Computed values

breakup of free SnCl2(C2H4)⁺ into the C2H4⁺ fragment ion and its neutral partner SnCl2 by ωB97M-V//ωB97X-D3(BJ) (remark: not checked against measurements) → dissociation energy at 0 K 1.62 eV
reaction PF2Br⁺(g) → PF2⁺(g) + Br(g) by ωB97M-V//ωB97X-D3(BJ) (remark: not checked against measurements) → dissociation energy at 0 K 1.25 eV
the gas-phase dissociation SnH3(NMe2)⁺ → SnH3 + NMe2⁺ by ωB97M-V//ωB97X-D3(BJ) (remark: not checked against measurements; a ground state's spin is unsure; the ion is taken intact, though it has a lower isomer) → dissociation energy at 0 K 3.88 eV
breakup of free HfCl3(NH3)⁺ into the NH3⁺ fragment ion and its neutral partner HfCl3 by ωB97M-V//ωB97X-D3(BJ) (remark: not checked against measurements) → dissociation energy at 0 K 5.29 eV
gas-phase reaction MoCl4Br⁻ → MoCl3Br⁻ + Cl by ωB97M-V//ωB97X-D3(BJ) (remark: not checked against measurements; far from the other functionals) → dissociation energy at 0 K 3.15 eV
gas-phase dissociation SiI(OMe)3⁺ → SiI(OMe)2⁺ + OCH3 by ωB97M-V//ωB97X-D3(BJ) (remark: not checked against measurements) → dissociation energy at 0 K 2.66 eV
gas-phase dissociation HfH(NMe2)3⁺ → HfH(NMe2)2⁺ + NMe2 by ωB97M-V//ωB97X-D3(BJ) (remark: not checked against measurements) → dissociation energy at 0 K 2.63 eV
gas-phase fragmentation CH2FCN⁺ → CH2FC⁺ + N with rearrangement of the fragment ion, parent molecule: fluoroacetonitrile by ωB97M-V//ωB97X-D3(BJ) (remark: not checked against measurements) → dissociation energy at 0 K 3.11 eV
the gas-phase dissociation Ru(PF3)2⁺ → Ru(PF3) + PF3⁺ by ωB97M-V//ωB97X-D3(BJ) (remark: not checked against measurements) → dissociation energy at 0 K 5.80 eV
the gas-phase dissociation TeCl3⁻ → TeCl2 + Cl⁻ by ωB97M-V//ωB97X-D3(BJ) (remark: not checked against measurements) → dissociation energy at 0 K 1.76 eV
gas-phase dissociation AlH2(NHtBu)⁻ → AlH(NHtBu) + H⁻ by ωB97M-V//ωB97X-D3(BJ) (remark: not checked against measurements; the ion is at best metastable) → dissociation energy at 0 K 2.75 eV
H⁻ formation from gas-phase RhHF2⁻ by neutral loss of RhF2 by ωB97M-V//ωB97X-D3(BJ) (remark: not checked against measurements) → dissociation energy at 0 K 4.23 eV
gas-phase reaction Sc(SiH3)Cl2⁻ → Sc(SiH3)Cl⁻ + Cl by ωB97M-V//ωB97X-D3(BJ) (remark: not checked against measurements; spin-contaminated) → dissociation energy at 0 K 5.63 eV
the gas-phase dissociation BMe2(NH3)⁻ (in loosely held pieces) → BMe2⁻ + NH3 by ωB97M-V//ωB97X-D3(BJ) (remark: not checked against measurements; the ion is at best metastable; a dipole-bound anion wouldn't show in this basis) → dissociation energy at 0 K 0.32 eV
gas-phase dissociation SiMeCl3⁺ → SiMeCl2⁺ + Cl by ωB97M-V//ωB97X-D3(BJ) (remark: not checked against measurements) → dissociation energy at 0 K 1.27 eV
loss of O⁺ from gas-phase PdOBr⁺ leaving neutral PdBr by ωB97M-V//ωB97X-D3(BJ) (remark: not checked against measurements; a ground state's spin is unsure; spin-contaminated) → dissociation energy at 0 K 6.06 eV
gas-phase dissociation ZnEt2(SMe2)⁻ (in loosely held pieces) → ZnEt(SMe2)⁻ (as loosely held pieces) + C2H5 by ωB97M-V//ωB97X-D3(BJ) (remark: not checked against measurements; more diffuse functions might bind the anion more; the ion is at best metastable; a dipole-bound anion wouldn't show in this basis) → dissociation energy at 0 K 1.53 eV
gas-phase dissociation TaCl4(OEt)⁻ → TaCl4⁻ + OEt by ωB97M-V//ωB97X-D3(BJ) (remark: not checked against measurements; a ground state's spin is unsure; a structure keeps a stray imaginary mode) → dissociation energy at 0 K 4.30 eV
gas-phase dissociation Ge(SiMe3)Cl3⁻ → Ge(SiMe3)Cl2 + Cl⁻ by ωB97M-V//ωB97X-D3(BJ) (remark: not checked against measurements) → dissociation energy at 0 K 1.52 eV
gas-phase dissociation ZnEt2(OMe2)⁺ → ZnEt2⁺ + Me2O by ωB97M-V//ωB97X-D3(BJ) (remark: not checked against measurements) → dissociation energy at 0 K 1.11 eV
the gas-phase dissociation HOCO⁻ → CO2 + H⁻, parent molecule: hydroxyformyl radical by ωB97M-V//ωB97X-D3(BJ) (remark: not checked against measurements) → dissociation energy at 0 K 0.72 eV
gas-phase dissociation SiH3Me⁺ → SiH2Me + H⁺ by ωB97M-V//ωB97X-D3(BJ) (remark: not checked against measurements) → dissociation energy at 0 K 7.00 eV
gas-phase dissociation SiF3(OPh)⁺ → SiF2(OPh)⁺ + F by ωB97M-V//ωB97X-D3(BJ) (remark: not checked against measurements) → dissociation energy at 0 K 6.07 eV
loss of H⁺ from gas-phase HNiPr2⁺ leaving neutral NiPr2, parent molecule: diisopropylamine by ωB97M-V//ωB97X-D3(BJ) (remark: not checked against measurements) → dissociation energy at 0 K 9.68 eV